First-principles data

* HgCuAgGeS4 (space group I-4, No. 82): GGA-PBEsol V/N 21 Å³ per atom
* MnAg2Sn intermetallic (space group Fm-3m, No. 225): PET-OMat-S (machine-learned potential) (remark: without LO-TO splitting) top zone-centre optical mode 137 cm^-1
* NbTa3Co7Cu intermetallic (space group P3m1, No. 156), +4.5% shear deformation between [1-100] and [0001]: GGA-PBEsol mean distance to the closest neighbouring atom 2.450 Å, shortest Nb nearest-neighbour distance 2.693 Å, maximum distance from Nb to its first-shell neighbors 2.927 Å
* stannite ZnAg2SiSe4: optPBE-vdW V/N 25 Å³ per atom
* magnesium zirconium manganese nitride (Mg2ZrMnN4) (space group P2/m, No. 10), lattice parameters set to Mg2ZrTiN4 values: r²SCAN largest local spin magnetic moment μ_spin 3.029 Bohr magnetons
* Mg5Ag6Ga (space group Immm): r²SCAN electronic density of states near the Fermi level (within about 0.4 eV) 0.255 states/eV per atom, polycrystalline shear modulus in the Voigt-Reuss-Hill approximation 29.25 GPa, E_Hill 77.54 GPa, Hill-averaged Poisson ratio 0.325, longitudinal sound speed in the polycrystalline material 4.149 km/s, isotropic aggregate V_S 2.111 km/s
* AlYCO (space group R-3m, No. 166): GGA-PBEsol hole effective mass (harmonic mean over directions) 0.403 m_0, polycrystalline shear modulus in the Voigt-Reuss-Hill approximation 108.7 GPa, E_Hill 266.6 GPa, C11 311.6 GPa, C12 76.65 GPa
* MnLaSiN (space group P4/nmm, No. 129): PET-OMat-S (machine-learned potential) heat of formation -1.0 eV per atom
* Ir3Pb4 intermetallic (space group R-3m, No. 166): MACE-MPA-0 (machine-learned potential) V/N 23 Å³ per atom
* GaNb2C MAX phase: HSE electronic density of states near the Fermi level (within about 0.2 eV) 0.339 states/eV per atom
* copper tin antimonide (Cu3Sn2Sb) (space group P4/mmm, No. 123): PBEsol+SOC theoretical energy band gap 0.0 eV
* cadmium tin telluride (CdSnTe2) (space group P4/mmm, No. 123): SevenNet-l3i5 (machine-learned potential) V/N 31 Å³ per atom
* Pd2SnTe3Se3 (space group P3m1, No. 156): MACE-MPA-0 (machine-learned potential) (remark: doubtful: it includes the strain energy of another functional's geometry) heat of formation -0.3 eV per atom
* SbB2NAs2 (space group Imm2, No. 44), at 3 GPa: r²SCAN+D3(BJ) lattice parameter a 2.813 Å, lattice parameter b 3.285 Å, c lattice constant 18.92 Å, crystal density 5.835 g/cc, mean distance to the closest neighbouring atom 1.937 Å, shortest B nearest-neighbour distance 1.604 Å
* magnesium zirconium lead oxide (Mg2ZrPbO6) (space group R3, No. 146): SCAN V/N 12 Å³ per atom
* CrOs3 intermetallic (space group Pmmn, No. 59): HISS electronic density of states near the Fermi level (within about 0.2 eV) 0.555 states/eV per atom, polycrystalline shear modulus in the Voigt-Reuss-Hill approximation 233.9 GPa, E_Hill 595.5 GPa, Hill-averaged Poisson ratio 0.273, longitudinal sound speed in the polycrystalline material 6.146 km/s, isotropic aggregate V_S 3.434 km/s
* In2AlAs2Sb (space group P-3m1), -1.5% biaxial strain in the (0001) plane: r²SCAN out-of-plane strain normal to (0001) 1.437 %
* CaTeO3 (space group P21/c, No. 14): evGW@r²SCAN theoretical lowest direct bandgap 5.783 eV
* Cd2Zn2SeTe3 (space group P3m1): HSE theoretical lowest direct bandgap 1.051 eV
* francium potassium aluminum chloride (Fr2KAlCl6) (space group Fm-3m, No. 225): TPSSh theoretical lowest direct bandgap 5.752 eV, optical transition energy (median) 11.49 eV
* Co8NiAg intermetallic (space group P3m1, No. 156), (11-20) in-plane biaxial strain of +3%, no out-of-plane cell relaxation: SevenNet-0 (machine-learned potential) strain energy per atom 24.81 meV/atom, mean in-plane normal stress in the tension-positive convention 10.51 GPa
* manganese cobalt germanide (Mn2Co3Ge) (space group P-3m1, No. 164), at 6 GPa: GGA-PBEsol V/N 11 Å³ per atom
* Ir3GaGe2 (space group P6/mmm): MACE-MPA-0 (machine-learned potential) polycrystalline shear modulus in the Voigt-Reuss-Hill approximation 72.29 GPa, E_Hill 192.2 GPa, C11 315.4 GPa, C12 144.5 GPa, C13 109.1 GPa, C33 335.5 GPa
* Co2Ni2Cu3 intermetallic (space group Imm2, No. 44), at 8 GPa: GGA-PBEsol magnetization M 0.6 Bohr magnetons per atom